Simulation summary

* InCu$_{3}$O$_{2}$ (R$\bar{3}$m, rhombohedral), neutral oxygen interstitial, calculated in a cell of 24 atoms: PBE mean density of states in a window of roughly ±0.4 eV centred on E$_{F}$ 0.213 states/eV per atom
* ordered Si$_{0.125}$Ge$_{0.875}$ (Cm, monoclinic), neutral vacancy on the germanium sublattice (site 5 of 7), supercell size: 32 atoms, chemical potential limit: Ge-rich: LDA (remark: doubtful: it includes the strain energy of another functional's geometry) energy of formation 2.56 eV
* Al$_{3}$BN$_{4}$ (P$\bar{4}$3m, cubic): PBE orientationally averaged electronic relative permittivity ε$_{r}$,∞ 4.855, long-wavelength index of refraction (isotropic average) 2.203, Δn (n$_{e}$ − n$_{o}$) 0.000
* B6N3As2P (P31m), (10-10) surface, 8.9 Å film: PBE average nearest-neighbor distance 1.623 Å, z$_{max}$ − z$_{min}$ of the slab's atomic positions 8.408 Å, shortest interatomic contact 1.441 Å
* ordered Cd$_{0.5}$Zn$_{0.5}$Te (P3m1, trigonal), neutral hydrogen interstitial, pure-element reservoirs, 36-atom supercell: PBEsol (remark: doubtful) energy of formation 1.85 eV
* A15 Zr$_{3}$Sn (Pm$\bar{3}$n, cubic), neutral tin-on-zirconium antisite defect, calculated in a cell of 32 atoms: r2SCAN mean density of states in a window of roughly ±0.4 eV centred on E$_{F}$ 1.101 states/eV per atom
* HfSnS$_{3}$O (Cm, monoclinic): r2SCAN harmonic mean of the directional hole effective masses 1.015 m₀
* (11$\bar{2}$0)-oriented ordered In$_{0.6}$Ga$_{0.4}$P$_{0.6}$As$_{0.4}$ surface (R3m, rhombohedral), slab thickness = 8.2 Å: PBEsol calculated energy gap 1.13 eV
* (110)-oriented ordered Hf$_{0.8}$Ti$_{0.2}$N surface (I4/mmm, tetragonal), slab thickness = 8.9 Å: RPBE (remark: doubtful: it includes the strain energy of another functional's geometry) surface energy per unit area 1.30 J/m²
* (110)-oriented LaB$_{6}$ surface (Pm$\bar{3}$m, cubic), slab thickness = 5.8 Å: PBEsol mean density of states in a window of roughly ±0.2 eV centred on E$_{F}$ 0.462 states/eV per atom
* (11$\bar{2}$0)-oriented NiAl surface (R$\bar{3}$m, rhombohedral), slab thickness = 9.5 Å: PBEsol surface energy per unit area 1.94 J/m²
* monoclinic GeBiSbTe4 (P21/m, No. 11): HSE06@PBE calculated smallest valence-to-conduction band gap at the same k-point 0.680 eV; vs experimental value: GeBiSbTe4 (trigonal, R-3m): band gap 0.2 eV
* InAl$_{2}$PAs$_{2}$ (Cm, monoclinic): PBE+D4 (remark: doubtful) harmonic mean of the directional hole effective masses 0.223 m₀
* ordered InSe$_{0.5}$Te$_{0.125}$S$_{0.375}$, 2D form: HSE06 (remark: doubtful: it includes the strain energy of another functional's geometry) enthalpy of mixing from the two-dimensional end members In$_{2}$SeS and In$_{2}$SeTe of the same structure type -3.362 meV per atom
* AgPtNi2Cd3Sn3 (Pm): PBE mean density of states in a window of roughly ±0.4 eV centred on E$_{F}$ 0.349 states/eV per atom, ΔE$_{mix}$ vs. Pm Pt$_{2}$Ni$_{2}$Cd$_{3}$Sn$_{3}$ and Pm Ag$_{2}$Ni$_{2}$Cd$_{3}$Sn$_{3}$ 4.701 meV per atom
* In$_{6}$PtGe$_{2}$O$_{9}$ (Fm$\bar{3}$m, cubic), neutral vacancy on the oxygen sublattice (14-fold site), pure-element reservoirs, 36-atom supercell: PBE energy of formation 3.81 eV